{"formula": "homogeneous gas reaction in which Co(CO)2(NO) oxidatively adds HI to afford CoHI(CO)2(NO)", "xc": "collision-limit rate theory on ωB97M-V//ωB97X-D3(BJ)", "remark": "this method missed its lab check on rates; no saddle was found, and the real rate may be far lower; spin-contaminated; one step's saddle wasn't found in DFT; may be far slower at low pressure; the path may end in a higher isomer of the product", "log10 P_rxn per collision (upper limit, 300 °C, high-P limit)": -0.1, "log10 P_rxn per collision (upper limit, 400 °C, high-P limit)": -0.3}
{"formula": "gas-phase ligand-exchange reaction AlCl3 + SiH3N(CH3)2 → Al(N(CH3)2)Cl2 + SiH3Cl", "xc": "collision-limit rate theory on ωB97M-V//ωB97X-D3(BJ)", "remark": "not checked against measurements; no saddle was found, and the real rate may be far lower; the pair may be trapped as a complex", "log10 P_rxn per collision (upper limit, 100 °C, high-P limit)": -2.1, "log10 P_rxn per collision (upper limit, 200 °C, high-P limit)": -1.8, "log10 P_rxn per collision (upper limit, 300 °C, high-P limit)": -1.6, "log10 P_rxn per collision (upper limit, 400 °C, high-P limit)": -1.5}
{"formula": "gas-phase ligand exchange between MoO2I2 and AlCl3 to form MoO2ClI and AlCl2I", "xc": "collision-limit rate theory on ωB97M-V//ωB97X-D3(BJ)", "remark": "not checked against measurements; no saddle was found, and the real rate may be far lower", "log10 P_rxn per collision (upper limit, 100 °C, high-P limit)": -0.9, "log10 P_rxn per collision (upper limit, 200 °C, high-P limit)": -0.6, "log10 P_rxn per collision (upper limit, 300 °C, high-P limit)": -0.4, "log10 P_rxn per collision (upper limit, 400 °C, high-P limit)": -0.3}
{"formula": "gas-phase ligand exchange ScCp3 + AlH3 → ScHCp2 + AlH2Cp", "xc": "collision-limit rate theory on ωB97M-V//ωB97X-D3(BJ)", "remark": "not checked against measurements; no saddle was found, and the real rate may be far lower; the pair may be trapped as a complex", "log10 P_rxn per collision (upper limit, 100 °C, high-P limit)": -0.9, "log10 P_rxn per collision (upper limit, 200 °C, high-P limit)": -0.3, "log10 P_rxn per collision (upper limit, 300 °C, high-P limit)": -0.1, "log10 P_rxn per collision (upper limit, 400 °C, high-P limit)": -0.1}
{"formula": "gas-phase reaction Ru(cyclo[CHCHCHCHN])(EtCp) + SiF(OSiH3)3 → Ru(EtCp)F + Si(OSiH3)3(cyclo[NCHCHCHCH])", "case": "second reactant: a molecular model of a fluoride; surface modeled: silica", "xc": "collision-limit rate theory on ωB97M-V//ωB97X-D3(BJ)", "remark": "not checked against measurements; no saddle was found, and the real rate may be far lower", "log10 P_rxn per collision (upper limit, 100 °C, high-P limit)": -31.3, "log10 P_rxn per collision (upper limit, 200 °C, high-P limit)": -24.4, "log10 P_rxn per collision (upper limit, 300 °C, high-P limit)": -19.9, "log10 P_rxn per collision (upper limit, 400 °C, high-P limit)": -16.8}
{"formula": "the gas-phase protolysis RhCl(PF3)2 + CH3OH → Rh(CH3O)(PF3)2 + HCl", "xc": "collision-limit rate theory on ωB97M-V//ωB97X-D3(BJ)", "remark": "this method missed its lab check on rates; no saddle was found, and the real rate may be far lower", "log10 P_rxn per collision (upper limit, 100 °C, high-P limit)": -10.5, "log10 P_rxn per collision (upper limit, 200 °C, high-P limit)": -8.6, "log10 P_rxn per collision (upper limit, 300 °C, high-P limit)": -7.4, "log10 P_rxn per collision (upper limit, 400 °C, high-P limit)": -6.5}
{"formula": "gas-phase ligand exchange between ScCl3 and AlI3 to form ScCl2I and AlClI2", "xc": "collision-limit rate theory on ωB97M-V//ωB97X-D3(BJ)", "remark": "not checked against measurements; no saddle was found, and the real rate may be far lower; one step's saddle wasn't found in DFT; the pair may be trapped as a complex", "log10 P_rxn per collision (upper limit, 100 °C, high-P limit)": -0.1, "log10 P_rxn per collision (upper limit, 200 °C, high-P limit)": -0.1, "log10 P_rxn per collision (upper limit, 300 °C, high-P limit)": -0.1, "log10 P_rxn per collision (upper limit, 400 °C, high-P limit)": -0.1}
{"formula": "gas-phase protolysis Co(tmeda)Cl2 + CH3OH → Co(tmeda)(CH3O)Cl + HCl", "case": "tmeda: tetramethylethylenediamine", "xc": "collision-limit rate theory on ωB97M-V//ωB97X-D3(BJ)", "remark": "this method missed its lab check on rates; no saddle was found, and the real rate may be far lower", "log10 P_rxn per collision (upper limit, 100 °C, high-P limit)": -13.9, "log10 P_rxn per collision (upper limit, 200 °C, high-P limit)": -11.1, "log10 P_rxn per collision (upper limit, 300 °C, high-P limit)": -9.3, "log10 P_rxn per collision (upper limit, 400 °C, high-P limit)": -8.0}
{"formula": "gas-phase ligand exchange Cu(P(CH3)3)Cp + AlH3 → CuH(P(CH3)3) + AlH2Cp", "xc": "collision-limit rate theory on ωB97M-V//ωB97X-D3(BJ)", "remark": "not checked against measurements; no saddle was found, and the real rate may be far lower; one step's saddle wasn't found in DFT", "log10 P_rxn per collision (upper limit, 100 °C, high-P limit)": -3.9, "log10 P_rxn per collision (upper limit, 200 °C, high-P limit)": -2.9, "log10 P_rxn per collision (upper limit, 300 °C, high-P limit)": -2.2, "log10 P_rxn per collision (upper limit, 400 °C, high-P limit)": -1.7}
{"formula": "gas-phase ligand-exchange reaction ScBr3 + SiH3N(CH3)2 → Sc(N(CH3)2)Br2 + SiH3Br", "xc": "collision-limit rate theory on ωB97M-V//ωB97X-D3(BJ)", "remark": "not checked against measurements; no saddle was found, and the real rate may be far lower; the pair may be trapped as a complex", "log10 P_rxn per collision (upper limit, 100 °C, high-P limit)": -5.8, "log10 P_rxn per collision (upper limit, 200 °C, high-P limit)": -4.7, "log10 P_rxn per collision (upper limit, 300 °C, high-P limit)": -3.9, "log10 P_rxn per collision (upper limit, 400 °C, high-P limit)": -3.4}
{"formula": "gas-phase ligand exchange between Ta(CH3)3Cl2 and BH3 to form TaH(CH3)3Cl and BH2Cl", "xc": "collision-limit rate theory on ωB97M-V//ωB97X-D3(BJ)", "remark": "not checked against measurements; no saddle was found, and the real rate may be far lower", "log10 P_rxn per collision (upper limit, 100 °C, high-P limit)": -10.2, "log10 P_rxn per collision (upper limit, 200 °C, high-P limit)": -7.8, "log10 P_rxn per collision (upper limit, 300 °C, high-P limit)": -6.1, "log10 P_rxn per collision (upper limit, 400 °C, high-P limit)": -5.0}
{"formula": "gas-phase formation of Co(NH2NH)Cl and HCl from CoCl2 and N2H4 by protonolysis", "xc": "collision-limit rate theory on ωB97M-V//ωB97X-D3(BJ)", "remark": "this method missed its lab check on rates; no saddle was found, and the real rate may be far lower; the pair may be trapped as a complex", "log10 P_rxn per collision (upper limit, 100 °C, high-P limit)": -9.0, "log10 P_rxn per collision (upper limit, 200 °C, high-P limit)": -7.0, "log10 P_rxn per collision (upper limit, 300 °C, high-P limit)": -5.6, "log10 P_rxn per collision (upper limit, 400 °C, high-P limit)": -4.7}
{"formula": "gas-phase formation of Cu(CH3O) and HI from CuI and CH3OH by protonolysis", "xc": "collision-limit rate theory on ωB97M-V//ωB97X-D3(BJ)", "remark": "this method missed its lab check on rates; no saddle was found, and the real rate may be far lower", "log10 P_rxn per collision (upper limit, 100 °C, high-P limit)": -24.3, "log10 P_rxn per collision (upper limit, 200 °C, high-P limit)": -19.2, "log10 P_rxn per collision (upper limit, 300 °C, high-P limit)": -15.8, "log10 P_rxn per collision (upper limit, 400 °C, high-P limit)": -13.5}
{"formula": "the gas-phase ligand exchange Ir(CH2CHCH2)(CO)3 + AlCl3 → IrCl(CO)3 + Al(CH2CHCH2)Cl2", "xc": "collision-limit rate theory on ωB97M-V//ωB97X-D3(BJ)", "remark": "not checked against measurements; no saddle was found, and the real rate may be far lower; one step's saddle wasn't found in DFT", "log10 P_rxn per collision (upper limit, 100 °C, high-P limit)": -9.1, "log10 P_rxn per collision (upper limit, 200 °C, high-P limit)": -6.8, "log10 P_rxn per collision (upper limit, 300 °C, high-P limit)": -5.3, "log10 P_rxn per collision (upper limit, 400 °C, high-P limit)": -4.3}
{"formula": "the gas-phase ligand exchange ZrCl4 + AlI3 → ZrCl3I + AlClI2", "xc": "collision-limit rate theory on ωB97M-V//ωB97X-D3(BJ)", "remark": "not checked against measurements; no saddle was found, and the real rate may be far lower", "log10 P_rxn per collision (upper limit, 100 °C, high-P limit)": -0.2, "log10 P_rxn per collision (upper limit, 200 °C, high-P limit)": -0.1, "log10 P_rxn per collision (upper limit, 300 °C, high-P limit)": -0.1, "log10 P_rxn per collision (upper limit, 400 °C, high-P limit)": -0.1}
{"formula": "gas-phase formation of Ga(CH3O)F2 and HF from GaF3 and CH3OH by protonolysis", "xc": "collision-limit rate theory on ωB97M-V//ωB97X-D3(BJ)", "remark": "this method missed its lab check on rates; no saddle was found, and the real rate may be far lower; the pair may be trapped as a complex", "log10 P_rxn per collision (upper limit, 100 °C, high-P limit)": -2.5, "log10 P_rxn per collision (upper limit, 200 °C, high-P limit)": -2.0, "log10 P_rxn per collision (upper limit, 300 °C, high-P limit)": -1.7, "log10 P_rxn per collision (upper limit, 400 °C, high-P limit)": -1.4}
{"formula": "homogeneous gas reaction in which RhH(CO)3 oxidatively adds SiH4 to afford RhH2(SiH3)(CO)3", "xc": "collision-limit rate theory on ωB97M-V//ωB97X-D3(BJ)", "remark": "this method missed its lab check on rates; no saddle was found, and the real rate may be far lower; may be far slower at low pressure", "log10 P_rxn per collision (upper limit, 400 °C, high-P limit)": -0.2}
{"formula": "the gas-phase oxidative addition Co(CO)3 + SiH2Cl2 → CoH(SiHCl2)(CO)3", "xc": "collision-limit rate theory on ωB97M-V//ωB97X-D3(BJ)", "remark": "this method missed its lab check on rates; no saddle was found, and the real rate may be far lower; may be far slower at low pressure; a second search found a slower path, over a saddle; the bond is only partly broken in the product", "log10 P_rxn per collision (upper limit, 300 °C, high-P limit)": -0.1, "log10 P_rxn per collision (upper limit, 400 °C, high-P limit)": -0.4}
{"formula": "the gas-phase protolysis AlF3 + CH3OH → Al(CH3O)F2 + HF", "xc": "collision-limit rate theory on ωB97M-V//ωB97X-D3(BJ)", "remark": "this method missed its lab check on rates; no saddle was found, and the real rate may be far lower; the pair may be trapped as a complex", "log10 P_rxn per collision (upper limit, 100 °C, high-P limit)": -5.5, "log10 P_rxn per collision (upper limit, 200 °C, high-P limit)": -4.3, "log10 P_rxn per collision (upper limit, 300 °C, high-P limit)": -3.6, "log10 P_rxn per collision (upper limit, 400 °C, high-P limit)": -3.0}
{"formula": "gas-phase formation of Al(OOH)Cl2 and HCl from AlCl3 and H2O2 by protonolysis", "xc": "collision-limit rate theory on ωB97M-V//ωB97X-D3(BJ)", "remark": "this method missed its lab check on rates; no saddle was found, and the real rate may be far lower; a second search found a slower path, over a saddle", "log10 P_rxn per collision (upper limit, 100 °C, high-P limit)": -1.0, "log10 P_rxn per collision (upper limit, 200 °C, high-P limit)": -0.9, "log10 P_rxn per collision (upper limit, 300 °C, high-P limit)": -0.8, "log10 P_rxn per collision (upper limit, 400 °C, high-P limit)": -0.8}
{"formula": "homogeneous gas reaction in which Co(CO)3 oxidatively adds SiH4 to afford CoH(SiH3)(CO)3", "xc": "collision-limit rate theory on ωB97M-V//ωB97X-D3(BJ)", "remark": "this method missed its lab check on rates; no saddle was found, and the real rate may be far lower; one step's saddle wasn't found in DFT; may be far slower at low pressure; the bond is only partly broken in the product", "log10 P_rxn per collision (upper limit, 400 °C, high-P limit)": -0.1}
{"formula": "gas-phase protolysis Ni(acac)2 + N2H4 → Ni(NH2NH)(acac) + Hacac", "case": "Hacac: acetylacetone (enol), acac: acetylacetonate", "xc": "collision-limit rate theory on ωB97M-V//ωB97X-D3(BJ) (ωB97X-V for some structures)", "remark": "this method missed its lab check on rates; no saddle was found, and the real rate may be far lower; a ground state's spin is unsure; needs a change of spin, so may be far slower", "log10 of an upper bound on the reaction probability per collision (100 °C, triplet path, high-pressure limit)": -11.0, "log10 of an upper bound on the reaction probability per collision (200 °C, triplet path, high-pressure limit)": -8.7, "log10 of an upper bound on the reaction probability per collision (300 °C, triplet path, high-pressure limit)": -7.1, "log10 of an upper bound on the reaction probability per collision (400 °C, triplet path, high-pressure limit)": -6.0}
{"formula": "the gas-phase oxidative addition CoCp(CO) + SiH2Cl2 → Co(SiH2Cl)CpCl(CO)", "xc": "collision-limit rate theory on ωB97M-V//ωB97X-D3(BJ)", "remark": "this method missed its lab check on rates; no saddle was found, and the real rate may be far lower; needs a change of spin, so may be far slower; may be far slower at low pressure", "log10 of an upper bound on the reaction probability per collision (100 °C, singlet path, high-pressure limit)": -2.1, "log10 of an upper bound on the reaction probability per collision (200 °C, singlet path, high-pressure limit)": -3.0, "log10 of an upper bound on the reaction probability per collision (300 °C, singlet path, high-pressure limit)": -3.6, "log10 of an upper bound on the reaction probability per collision (400 °C, singlet path, high-pressure limit)": -4.0}
{"formula": "the gas-phase insertion HfI4 + SiCl2 → Hf(SiCl2I)I3", "xc": "collision-limit rate theory on ωB97M-V//ωB97X-D3(BJ)", "remark": "this method missed its lab check on rates; no saddle was found, and the real rate may be far lower; may be far slower at low pressure; the bond is only partly broken in the product", "log10 P_rxn per collision (upper limit, 200 °C, high-P limit)": -0.2, "log10 P_rxn per collision (upper limit, 300 °C, high-P limit)": -0.6, "log10 P_rxn per collision (upper limit, 400 °C, high-P limit)": -1.2}